DFT results

Crystal & Symmetry & System & Functional & Remark & Result & measured \\
\hline
Li$_{2}$MgGa$_{4}$Te$_{8}$ & P1, no. 1 & - & r²SCAN & - & bulk modulus B$_{0}$ 29 GPa & - \\
Zr$_{18}$V$_{2}$O$_{41}$ & P$\bar{1}$, no. 2 & - & r2SCAN+U & - & D$_{calc}$ 5.63 g/cm^3; decomposition energy (negative if stable) 59 meV/atom & - \\
CaMn$_{2}$O$_{4}$ & Fddd, no. 70 & - & r2SCAN+U & - & net magnetization 0.0 Bohr magnetons per atom & - \\
LaBiOSe2 & P4/nmm & - & vdW-DF-cx & - & D$_{calc}$ 7.04 g/cm^3; decomposition energy (negative if stable) 7 meV/atom & - \\
CrB-type YSi & Cmcm, no. 63 & - & r2SCAN+rVV10 & - & volume 22 Å³/atom & - \\
Rb$_{4}$V$_{2}$O$_{7}$ & C2/m, no. 12 & - & r²SCAN & - & shear modulus μ 17 GPa; elastic modulus 43 GPa & - \\
Ge$_{2}$TeSe & R3m, no. 160 & - & r²SCAN & - & volume 26 Å³/atom & - \\
Rh$_{4}$GaGeAs$_{2}$ & Pm, no. 6 & - & r2SCAN+rVV10 & - & formation energy from the elements -0.6 eV per atom & - \\
Tl$_{2}$CdTiTe$_{4}$ & I$\bar{4}$2m, no. 121 & - & r2SCAN+rVV10 & - & net magnetization 0.0 Bohr magnetons per atom & - \\
HfV$_{4}$O$_{6}$ & Pnma, no. 62 & - & r2SCAN+U & - & bulk modulus B$_{0}$ 174 GPa & - \\
TiCo2Be & Fm-3m & interstitial H & r²SCAN & - & binding energy of a single interstitial H atom -0.31 eV; relaxation volume of one H interstitial 4.2 Å^3; change in total magnetic moment of the cell on adding one H atom 0.26 Bohr magnetons & - \\
(11$\bar{2}$3) Zr$_{2}$W$_{3}$Re surface & P6$_{3}$/mmc, no. 194 & - & r²SCAN & - & E$_{surf}$ 3.2 J/m² & - \\
CoAl$_{3}$O$_{6}$ & R3, no. 146 & - & r2SCAN+U & - & D$_{calc}$ 4.60 g/cm^3; decomposition energy (negative if stable) 23 meV/atom & - \\
Pb$_{2}$(PO$_{4}$)I & P2$_{1}$/c, no. 14 & - & an optimally tuned hybrid with spin-orbit coupling & - & computed E$_{gap}$ 4.2 eV & - \\
Mg$_{6}$Ta$_{10}$C$_{15}$ & Im$\bar{3}$m, no. 229 & - & r²SCAN & the magnetic order is undecided & max. atomic moment 0.02 Bohr magnetons; saturation magnetization 0.03 T; magnitude of the spin polarization at the Fermi level 5 % & - \\
InGa3Te4 & R3m & (0001) surface & r2SCAN+rVV10 & - & E$_{surf}$ 0.1 J/m² & - \\
InAlN$_{2}$ & Pna2$_{1}$, no. 33 & - & HSE06 with spin-orbit coupling where it matters, at 300 K & - & HSE06 hole DOS mass 2.49 mₑ & - \\
orthorhombic Fe$_{2}$Mo$_{3}$O$_{12}$ & - & - & r²SCAN & - & max. atomic moment 3.91 Bohr magnetons; saturation magnetization 0.00 T; magnetic energy difference ΔE = E$_{other}$ − E$_{FM}$ (lowest-energy other order) -14 meV per magnetic atom & Fe2Mo3O12 (monoclinic, P21/c): ordered moment 4.34 μB (for Fe, 2 K, average over the Fe sites, powder neutron diffraction) \\
(100) LuScAs$_{2}$ surface & I4$_{1}$/amd, no. 141 & - & r²SCAN & - & E$_{surf}$ 0.8 J/m² & - \\
MgUO2Cl4 & #12 & - & r2SCAN+rVV10 & - & shear modulus μ 18 GPa; elastic modulus 44 GPa & - \\
LiAlC & Fddd, no. 70 & - & r²SCAN & - & volume 10 Å³/atom & - \\
Yb$_{2}$Si$_{5}$N$_{8}$ & Pmn2$_{1}$, no. 31 & - & r²SCAN & - & formation energy from the elements -1.4 eV per atom & - \\
Zr$_{2}$CuSi$_{2}$PSe & P4/nmm, no. 129 & - & r2SCAN+rVV10 & - & net magnetization 0.0 Bohr magnetons per atom & - \\
BaRh2Se4 & Pmmn & (010) surface & r2SCAN+rVV10 & - & E$_{surf}$ 0.7 J/m² & - \\